DFT results

WN in Pm-3m, dissolved Mn, rich limits set by the pure elements or spontaneous vacancies, ignoring other compounds / PBEsol on r2SCAN geometries (remark: not checked against measurements; this route is in doubt) / equilibrium activation energy for diffusion by the interstitial mechanism, relative to its most stable site (W-rich limit): 5.65 eV / equilibrium activation energy for diffusion by the interstitial mechanism, relative to its most stable site (N-rich limit): 5.73 eV
TiSi2 in Fddd, dissolved Sn, rich limits set by the pure elements or spontaneous vacancies, ignoring other compounds / optB86b-vdW on r2SCAN geometries (remark: not checked against measurements) / equilibrium activation energy for diffusion by the interstitial mechanism, relative to its most stable site (Ti-rich limit): 4.68 eV / equilibrium activation energy for diffusion by the interstitial mechanism, relative to its most stable site (Si-rich limit): 3.85 eV
tetragonal dititanium nitride (Ti2N) in P42/mnm, Ni solute, element-rich limits at μi = μi(pure element) or where a vacancy formation energy reaches zero, other compounds neglected / PBEsol on r2SCAN geometries (remark: not checked against measurements) / equilibrium activation energy for diffusion by the interstitial mechanism, relative to its most stable site (Ti-rich limit): 0.97 eV / equilibrium activation energy for diffusion by the interstitial mechanism, relative to its most stable site (N-rich limit): 2.60 eV
cubic zirconium nitride (ZrN) in Fm-3m, Ru solute, element-rich limits at μi = μi(pure element) or where a vacancy formation energy reaches zero, other compounds neglected / PBEsol on r2SCAN geometries (remark: not checked against measurements) / equilibrium activation energy for diffusion by the interstitial mechanism, relative to its most stable site (Zr-rich limit): 5.06 eV / equilibrium activation energy for diffusion by the interstitial mechanism, relative to its most stable site (N-rich limit): 7.18 eV
TaSi2 in P6222, dissolved Ni, rich limits set by the pure elements or spontaneous vacancies, ignoring other compounds / optB86b-vdW on r2SCAN geometries (remark: not checked against measurements) / equilibrium activation energy for diffusion by the interstitial mechanism, relative to its most stable site (Ta-rich limit): 3.61 eV / equilibrium activation energy for diffusion by the interstitial mechanism, relative to its most stable site (Si-rich limit): 2.93 eV
cubic hafnium nitride (HfN) in Fm-3m, Ti solute, element-rich limits at μi = μi(pure element) or where a vacancy formation energy reaches zero, other compounds neglected / RPBE on r2SCAN geometries (remark: not checked against measurements) / equilibrium activation energy for diffusion by the interstitial mechanism, relative to its most stable site (Hf-rich limit): 10.00 eV / equilibrium activation energy for diffusion by the interstitial mechanism, relative to its most stable site (N-rich limit): 10.77 eV
trigonal ditungsten carbide (W2C) in P-31m, Al solute, element-rich limits at μi = μi(pure element) or where a vacancy formation energy reaches zero, other compounds neglected / r2SCAN (remark: not checked against measurements) / equilibrium activation energy for diffusion by the interstitial mechanism, relative to its most stable site (W-rich limit): 5.62 eV / equilibrium activation energy for diffusion by the interstitial mechanism, relative to its most stable site (C-rich limit): 5.66 eV
cubic titanium nitride (TiN) in Fm-3m, Pd solute, element-rich limits at μi = μi(pure element) or where a vacancy formation energy reaches zero, other compounds neglected / PBEsol on r2SCAN geometries (remark: not checked against measurements) / equilibrium activation energy for diffusion by the interstitial mechanism, relative to its most stable site (Ti-rich limit): 6.71 eV / equilibrium activation energy for diffusion by the interstitial mechanism, relative to its most stable site (N-rich limit): 8.06 eV
orthorhombic nickel monosilicide (NiSi) in Pnma, Zn solute, element-rich limits at μi = μi(pure element) or where a vacancy formation energy reaches zero, other compounds neglected / r2SCAN (remark: not checked against measurements) / equilibrium activation energy for diffusion by the interstitial mechanism, relative to its most stable site (Ni-rich limit): 4.19 eV / equilibrium activation energy for diffusion by the interstitial mechanism, relative to its most stable site (Si-rich limit): 3.24 eV
hexagonal pentatitanium trisilicide (Ti5Si3) in P63/mcm, W solute, element-rich limits at μi = μi(pure element) or where a vacancy formation energy reaches zero, other compounds neglected / RPBE on r2SCAN geometries (remark: not checked against measurements) / equilibrium activation energy for diffusion by the interstitial mechanism, relative to its most stable site (Ti-rich limit): 3.34 eV / equilibrium activation energy for diffusion by the interstitial mechanism, relative to its most stable site (Si-rich limit): 4.54 eV
tetragonal tungsten disilicide (WSi2) in I4/mmm, In solute, element-rich limits at μi = μi(pure element) or where a vacancy formation energy reaches zero, other compounds neglected / r2SCAN (remark: not checked against measurements; may not be converged with the cell's size; a lower, disordered structure isn't counted; this route is in doubt) / equilibrium activation energy for diffusion by the interstitial mechanism, relative to its most stable site (W-rich limit): 8.54 eV / equilibrium activation energy for diffusion by the interstitial mechanism, relative to its most stable site (Si-rich limit): 8.07 eV
trigonal tantalum hemicarbide (Ta2C) in P-3m1, Ni solute, element-rich limits at μi = μi(pure element) or where a vacancy formation energy reaches zero, other compounds neglected / PBEsol on r2SCAN geometries (remark: not checked against measurements) / equilibrium activation energy for diffusion by the interstitial mechanism, relative to its most stable site (Ta-rich limit): 3.43 eV / equilibrium activation energy for diffusion by the interstitial mechanism, relative to its most stable site (C-rich limit): 4.43 eV
Ta4N3 in I4/mmm, dissolved Mo, an ordered alloy, rich limits set by the pure elements or spontaneous vacancies, ignoring other compounds / RPBE on r2SCAN geometries (remark: not checked against measurements; this route is in doubt) / equilibrium activation energy for diffusion by the interstitial mechanism, relative to its most stable site (Ta-rich limit): 9.59 eV / equilibrium activation energy for diffusion by the interstitial mechanism, relative to its most stable site (N-rich limit): 9.68 eV
hexagonal tantalum nitride (TaN) in P-6m2, Ag solute, element-rich limits at μi = μi(pure element) or where a vacancy formation energy reaches zero, other compounds neglected / optB86b-vdW on r2SCAN geometries (remark: not checked against measurements; a lower, disordered structure isn't counted; this route is in doubt) / equilibrium activation energy for diffusion by the interstitial mechanism, relative to its most stable site (Ta-rich limit): 10.73 eV / equilibrium activation energy for diffusion by the interstitial mechanism, relative to its most stable site (N-rich limit): 13.40 eV
trigonal ditantalum nitride (Ta2N) in P-31m, W solute, element-rich limits at μi = μi(pure element) or where a vacancy formation energy reaches zero, other compounds neglected / PBEsol on r2SCAN geometries (remark: not checked against measurements; a lower, disordered structure isn't counted; this route is in doubt) / equilibrium activation energy for diffusion by the interstitial mechanism, relative to its most stable site (Ta-rich limit): 8.65 eV / equilibrium activation energy for diffusion by the interstitial mechanism, relative to its most stable site (N-rich limit): 10.24 eV
cubic zirconium carbide (ZrC) in Fm-3m, Cu solute, element-rich limits at μi = μi(pure element) or where a vacancy formation energy reaches zero, other compounds neglected / PBEsol on r2SCAN geometries (remark: not checked against measurements) / equilibrium activation energy for diffusion by the interstitial mechanism, relative to its most stable site (Zr-rich limit): 4.39 eV / equilibrium activation energy for diffusion by the interstitial mechanism, relative to its most stable site (C-rich limit): 3.42 eV
MoP in P-6m2, dissolved Ru, rich limits set by the pure elements or spontaneous vacancies, ignoring other compounds / PBEsol on r2SCAN geometries (remark: not checked against measurements) / equilibrium activation energy for diffusion by the interstitial mechanism, relative to its most stable site (Mo-rich limit): 6.27 eV / equilibrium activation energy for diffusion by the interstitial mechanism, relative to its most stable site (P-rich limit): 7.80 eV
orthorhombic dimolybdenum carbide (Mo2C) in Pbcn, Al solute, element-rich limits at μi = μi(pure element) or where a vacancy formation energy reaches zero, other compounds neglected / r2SCAN (remark: not checked against measurements) / equilibrium activation energy for diffusion by the interstitial mechanism, relative to its most stable site (Mo-rich limit): 5.14 eV / equilibrium activation energy for diffusion by the interstitial mechanism, relative to its most stable site (C-rich limit): 5.39 eV
WC in P-6m2, dissolved Li, rich limits set by the pure elements or spontaneous vacancies, ignoring other compounds / PBEsol on r2SCAN geometries (remark: not checked against measurements) / equilibrium activation energy for diffusion by the interstitial mechanism, relative to its most stable site (W-rich limit): 4.94 eV / equilibrium activation energy for diffusion by the interstitial mechanism, relative to its most stable site (C-rich limit): 4.94 eV
cubic tungsten (W) in Pm-3n, Cu solute / r2SCAN (remark: this method missed its lab check) / Q_int (equilibrium, from the most stable site): 5.32 eV
HfB2 in P6/mmm, dissolved Cu, rich limits set by the pure elements or spontaneous vacancies, ignoring other compounds / RPBE on r2SCAN geometries (remark: not checked against measurements; may not be converged with the cell's size; this route is in doubt) / equilibrium activation energy for diffusion by the interstitial mechanism, relative to its most stable site (Hf-rich limit): 8.88 eV / equilibrium activation energy for diffusion by the interstitial mechanism, relative to its most stable site (B-rich limit): 8.28 eV
MoN in Pnma, dissolved Ru, rich limits set by the pure elements or spontaneous vacancies, ignoring other compounds / PBEsol on r2SCAN geometries (remark: not checked against measurements; the perfect host can distort, which makes this less sure; this route is in doubt) / equilibrium activation energy for diffusion by the interstitial mechanism, relative to its most stable site (Mo-rich limit): 7.92 eV / equilibrium activation energy for diffusion by the interstitial mechanism, relative to its most stable site (N-rich limit): 8.99 eV
trigonal diniobium nitride (Nb2N) in P-31m, Ag solute, element-rich limits at μi = μi(pure element) or where a vacancy formation energy reaches zero, other compounds neglected / r2SCAN (remark: not checked against measurements) / equilibrium activation energy for diffusion by the interstitial mechanism, relative to its most stable site (Nb-rich limit): 4.78 eV / equilibrium activation energy for diffusion by the interstitial mechanism, relative to its most stable site (N-rich limit): 6.36 eV
TiB2 in P6/mmm, dissolved W, rich limits set by the pure elements or spontaneous vacancies, ignoring other compounds / PBEsol on r2SCAN geometries (remark: not checked against measurements; may not be converged with the cell's size; this route is in doubt) / equilibrium activation energy for diffusion by the interstitial mechanism, relative to its most stable site (Ti-rich limit): 12.77 eV / equilibrium activation energy for diffusion by the interstitial mechanism, relative to its most stable site (B-rich limit): 16.16 eV
tetragonal Ta4N5 (tantalum nitride) in I4/m, Al solute, element-rich limits at μi = μi(pure element) or where a vacancy formation energy reaches zero, other compounds neglected / optB86b-vdW on r2SCAN geometries (remark: not checked against measurements) / equilibrium activation energy for diffusion by the interstitial mechanism, relative to its most stable site (Ta-rich limit): 4.89 eV / equilibrium activation energy for diffusion by the interstitial mechanism, relative to its most stable site (N-rich limit): 7.15 eV
tetragonal dimolybdenum nitride (Mo2N) in I41/amd, Ag solute, element-rich limits at μi = μi(pure element) or where a vacancy formation energy reaches zero, other compounds neglected / optB86b-vdW on r2SCAN geometries (remark: not checked against measurements; the host's order may not be its lowest; the perfect host can distort, which makes this less sure; a lower, rearranged form of the interstitial may be missing; this route is in doubt) / equilibrium activation energy for diffusion by the interstitial mechanism, relative to its most stable site (Mo-rich limit): 6.50 eV / equilibrium activation energy for diffusion by the interstitial mechanism, relative to its most stable site (N-rich limit): 6.76 eV
TaC in Fm-3m, dissolved Co, rich limits set by the pure elements or spontaneous vacancies, ignoring other compounds / r2SCAN (remark: not checked against measurements) / equilibrium activation energy for diffusion by the interstitial mechanism, relative to its most stable site (Ta-rich limit): 4.92 eV / equilibrium activation energy for diffusion by the interstitial mechanism, relative to its most stable site (C-rich limit): 5.55 eV
hexagonal zirconium diboride (ZrB2) in P6/mmm, Ni solute, element-rich limits at μi = μi(pure element) or where a vacancy formation energy reaches zero, other compounds neglected / optB86b-vdW on r2SCAN geometries (remark: not checked against measurements; may not be converged with the cell's size; this route is in doubt) / equilibrium activation energy for diffusion by the interstitial mechanism, relative to its most stable site (Zr-rich limit): 6.85 eV / equilibrium activation energy for diffusion by the interstitial mechanism, relative to its most stable site (B-rich limit): 5.85 eV
MoSi2 in I4/mmm, dissolved Cu, rich limits set by the pure elements or spontaneous vacancies, ignoring other compounds / optB86b-vdW on r2SCAN geometries (remark: not checked against measurements; may not be converged with the cell's size; this route is in doubt) / equilibrium activation energy for diffusion by the interstitial mechanism, relative to its most stable site (Mo-rich limit): 5.52 eV / equilibrium activation energy for diffusion by the interstitial mechanism, relative to its most stable site (Si-rich limit): 4.83 eV
cubic cobalt disilicide (CoSi2) in Fm-3m, Mn solute, element-rich limits at μi = μi(pure element) or where a vacancy formation energy reaches zero, other compounds neglected / r2SCAN (remark: not checked against measurements) / equilibrium activation energy for diffusion by the interstitial mechanism, relative to its most stable site (Co-rich limit): 2.88 eV / equilibrium activation energy for diffusion by the interstitial mechanism, relative to its most stable site (Si-rich limit): 2.88 eV
cubic titanium carbide (TiC) in Fm-3m, Ag solute, element-rich limits at μi = μi(pure element) or where a vacancy formation energy reaches zero, other compounds neglected / optB86b-vdW on r2SCAN geometries (remark: not checked against measurements) / equilibrium activation energy for diffusion by the interstitial mechanism, relative to its most stable site (Ti-rich limit): 7.32 eV / equilibrium activation energy for diffusion by the interstitial mechanism, relative to its most stable site (C-rich limit): 6.46 eV
MoC in P-6m2, dissolved Ru, rich limits set by the pure elements or spontaneous vacancies, ignoring other compounds / PBEsol on r2SCAN geometries (remark: not checked against measurements) / equilibrium activation energy for diffusion by the interstitial mechanism, relative to its most stable site (Mo-rich limit): 9.30 eV / equilibrium activation energy for diffusion by the interstitial mechanism, relative to its most stable site (C-rich limit): 9.75 eV